Task: estimate the PBEsol+DMFT result for ordered Zr₀.₇₅Ti₀.₂₅O₂ [I4̄2m] (under biaxial strain of +0.8% in the (001) plane).
Answer: calculated energy band gap 4.78 eV

Task: estimate the WC result for ordered AlP₀.₈Sb₀.₂ [R3m] (uniaxial [0001] strain of +1.5%, laterally clamped).
Answer: calculated energy band gap 0.00 eV